Computed values

## CoAuSn8 (space group C222)
r2SCAN results
density of states within about 0.2 eV of the Fermi level: 0.356 states/eV per atom